1. Sr$_{2}$Sc$_{2}$O$_{5}$ in P4/mmm, no. 123: r²SCAN ρ$_{calc}$ 4.415 g/cm³, average nearest-neighbour interatomic distance 2.178 Å, cell length a 4.071 Å, c-axis length 7.832 Å, mean distance between the Sr site and its first-shell neighbors 2.843 Å
2. In2Au2Pd in P-3m1: r²SCAN ρ$_{calc}$ 11.83 g/cm³, average nearest-neighbour interatomic distance 2.755 Å, cell length a 4.565 Å, c-axis length 5.679 Å, average Pd-site bond length (6 nearest neighbors) 2.849 Å
3. KNa$_{2}$SbSeS$_{3}$ in Cm, no. 8: r²SCAN ρ$_{calc}$ 2.947 g/cm³, average nearest-neighbour interatomic distance 2.581 Å, cell length a 8.200 Å, b lattice parameter 9.703 Å, c-axis length 6.752 Å, ∠(a, c) of the conventional cell 126.7 deg
4. InGa$_{2}$N$_{2}$Sb in P1, no. 1: r²SCAN ρ$_{calc}$ 6.464 g/cm³, average nearest-neighbour interatomic distance 2.117 Å, average distance from N to its 4 nearest neighbors 2.092 Å
5. TaW2 in Fd-3m: r²SCAN ρ$_{calc}$ 17.59 g/cm³, average nearest-neighbour interatomic distance 2.788 Å, cell length a 7.456 Å, average W-site bond length (6 nearest neighbors) 2.636 Å
6. CaFeCoSiP in Imm2, no. 44: r²SCAN ρ$_{calc}$ 4.944 g/cm³, average nearest-neighbour interatomic distance 2.369 Å, average distance from Co to its 4 nearest neighbors 2.220 Å, average distance from Fe to its 4 nearest neighbors 2.220 Å
7. Mo$_{3}$S$_{4}$Se$_{2}$ in P3m1, no. 156: r2SCAN+rVV10 ρ$_{calc}$ 5.664 g/cm³, average nearest-neighbour interatomic distance 2.445 Å, cell length a 3.239 Å, c-axis length 18.52 Å, average Mo-site bond length (6 nearest neighbors) 2.461 Å
8. Y$_{3}$Cu$_{3}$SiGe$_{2}$ in P$\bar{6}$2m, no. 189: r²SCAN ρ$_{calc}$ 6.337 g/cm³, average nearest-neighbour interatomic distance 2.705 Å, cell length a 6.824 Å, c-axis length 4.098 Å, average Y-site bond length (15 nearest neighbors) 3.185 Å
9. Hf$_{2}$Mn in I4/mmm, no. 139: r²SCAN ρ$_{calc}$ 12.80 g/cm³, average nearest-neighbour interatomic distance 2.720 Å, cell length a 3.203 Å, c-axis length 10.42 Å, average Hf-site bond length (14 nearest neighbors) 3.073 Å
10. CaGe in Cmcm, no. 63: r²SCAN ρ$_{calc}$ 3.801 g/cm³, average nearest-neighbour interatomic distance 2.844 Å, average distance from Ca to its 15 nearest neighbors 3.515 Å
11. Co$_{2}$NiSn$_{2}$ in R3m, no. 160: r²SCAN ρ$_{calc}$ 9.618 g/cm³, average nearest-neighbour interatomic distance 2.558 Å, cell length a 4.134 Å, c-axis length 14.49 Å, average Sn-site bond length (14 nearest neighbors) 2.834 Å
12. Pd$_{3}$PtSn$_{4}$ in Pm, no. 6: r²SCAN ρ$_{calc}$ 10.53 g/cm³, average nearest-neighbour interatomic distance 2.664 Å, cell length a 6.132 Å, b lattice parameter 3.939 Å, c-axis length 6.460 Å, ∠(a, c) of the conventional cell 90.01 deg